Calculated properties

* film of SiO₂ on (110) Si₀.₇₅Ge₀.₂₅ fully strained to Si, interstitial H (charge +1; 7.8 Å into the Si0.75Ge0.25 from the interface; nearest its centre are H at 0.0 Å, Si at 1.6 Å and Si at 1.6 Å) in a stack: PBEsol on HSE06 geometries (remark: atoms' shifts narrowly missed their lab check; one small model of the interface) initial-state contribution to the defect-induced Si 2p binding-energy shift ΔE_B, averaged over 2 atoms at a distance of 1.6 Å from the defect center 0.91 eV, initial-state contribution to the defect-induced Si 2p binding-energy shift ΔE_B, averaged over 2 atoms at a distance of 2.9 Å from the defect center 0.33 eV, initial-state Si 2p BE with the defect minus that without it, for one atom 3.0 Å from the defect center 0.32 eV, initial-state Ge 2p BE with the defect minus that without it, for one atom 3.2 Å from the defect center 0.35 eV, initial-state Si 2p BE with the defect minus that without it, for one atom 3.2 Å from the defect center 0.34 eV, initial-state Si 2p BE with the defect minus that without it, for one atom 3.3 Å from the defect center 0.38 eV
* Si(001)–SiO₂ interface model 3, Si vacancy (charge +1; spin moment 1 μB; 4.8 Å into the Si from the interface; nearest its centre are Si at 1.9 Å, Si at 2.0 Å and Si at 2.4 Å) in a stack: PBEsol on HSE06 geometries (remark: atoms' shifts narrowly missed their lab check; one small model of the interface) initial-state Si 2p BE with the defect minus that without it, for one atom 1.9 Å from the defect center 1.02 eV, initial-state Si 2p BE with the defect minus that without it, for one atom 2.0 Å from the defect center 0.78 eV, initial-state Si 2p BE with the defect minus that without it, for one atom 2.4 Å from the defect center 0.36 eV, initial-state Si 2p BE with the defect minus that without it, for one atom 2.5 Å from the defect center 0.72 eV, initial-state Si 2p BE with the defect minus that without it, for one atom 3.4 Å from the defect center 0.59 eV, initial-state Si 2p BE with the defect minus that without it, for one atom 3.5 Å from the defect center 0.50 eV
* Si(001)/SiO₂/HfO₂ structure with lanthanum incorporated in the gate dielectric, Si dangling bond (backed by three Si) (charge +1; 1.0 Å into the Si from the Si/SiO2 interface at the channel's upper face; nearest its centre are Si at 0.0 Å, Si at 2.3 Å and Si at 2.3 Å) in a stack: PBEsol on HSE06 geometries (remark: atoms' shifts narrowly missed their lab check; one small model of the interface) initial-state contribution to the defect-induced Si 2p binding-energy shift ΔE_B, averaged over 2 atoms at a distance of 3.6 Å from the defect center 0.16 eV, initial-state Si 2p BE with the defect minus that without it, for one atom 3.7 Å from the defect center 0.20 eV, initial-state contribution to the defect-induced O 1s binding-energy shift ΔE_B, averaged over 2 atoms at a distance of 3.7 Å from the defect center 0.07 eV, initial-state contribution to the defect-induced Si 2p binding-energy shift ΔE_B of an individual atom 3.9 Å from the defect center (algebraically lower of 2 distinct shifts at that distance) 0.05 eV, initial-state Si 2p core-level shift (CLS) in binding energy due to the defect for a single atom at 3.9 Å from its centre (higher in value of 2 inequivalent sites there) 0.18 eV, initial-state Si 2p BE with the defect minus that without it, for one atom 4.0 Å from the defect center 0.17 eV
* HfO2/SiO2 on Si0.75Ge0.25(001) strained to Si, interstitial H (charge +1; 0.9 Å into the Si0.75Ge0.25 from the Si0.75Ge0.25/SiO2 interface at the channel's upper face; nearest its centre are H at 0.0 Å, Si at 1.6 Å and Si at 1.6 Å) in a stack: PBEsol on HSE06 geometries (remark: atoms' shifts narrowly missed their lab check; one small model of the interface; the alloy is an ordered stand-in) initial-state Si 2p BE with the defect minus that without it, for one atom 3.2 Å from the defect center 0.52 eV, initial-state Ge 2p BE with the defect minus that without it, for one atom 3.2 Å from the defect center 0.38 eV, initial-state Si 2p BE with the defect minus that without it, for one atom 3.4 Å from the defect center 0.40 eV, initial-state O 1s BE with the defect minus that without it, for one atom 3.6 Å from the defect center 0.34 eV, initial-state O 1s BE with the defect minus that without it, for one atom 3.8 Å from the defect center 0.30 eV, initial-state contribution to the defect-induced Si 2p binding-energy shift ΔE_B of an individual atom 3.9 Å from the defect center (algebraically lower of 2 distinct shifts at that distance) 0.26 eV